First-principles data

| Compound | Space group | System | Functional | Result |
|---|---|---|---|---|
| L12 Ag3Au (111) | Pm-3m, cubic | slab: large | learned potential, on a structure that it relaxed and DFT didn't | oxygen adsorption energy predicted by a machine-learning interatomic potential on a structure optimised by the potential rather than by DFT 2.44 eV; adsorption energy of OH predicted by a machine-learned interatomic potential on its own optimized structure, with no DFT optimization 0.58 eV; adsorption energy difference (O minus OH) from a machine-learning interatomic potential at its own optimized geometry without DFT reoptimization 1.86 eV |
| Ta11Ru6Hg2 | I4/mmm | (110) surface | learned potential, on a structure that it relaxed and DFT didn't | oxygen adsorption energy predicted by a machine-learning interatomic potential on a structure optimised by the potential rather than by DFT -2.69 eV |
| Sc2BiAs | P4/nmm | (001) surface, slab: large | learned potential, on a structure that it relaxed and DFT didn't | oxygen adsorption energy predicted by a machine-learning interatomic potential on a structure optimised by the potential rather than by DFT -0.04 eV |
| Mo5InB5 (010) | Cmmm, orthorhombic | - | learned potential, on a structure that it relaxed and DFT didn't | oxygen adsorption energy predicted by a machine-learning interatomic potential on a structure optimised by the potential rather than by DFT 1.07 eV |
| Nb7Co6Au6Hg2Sn7 | Amm2 | (001) surface | learned potential, on a structure that it relaxed and DFT didn't | oxygen adsorption energy predicted by a machine-learning interatomic potential on a structure optimised by the potential rather than by DFT 2.35 eV; adsorption energy of OOH predicted by a machine-learned interatomic potential on its own optimized structure, with no DFT optimization 4.24 eV; adsorption energy difference (O minus OOH) from a machine-learning interatomic potential at its own optimized geometry without DFT reoptimization -1.89 eV |
| TaWSb (001) | P4/nmm, tetragonal | slab: large | learned potential, on a structure that it relaxed and DFT didn't | oxygen adsorption energy predicted by a machine-learning interatomic potential on a structure optimised by the potential rather than by DFT 1.43 eV |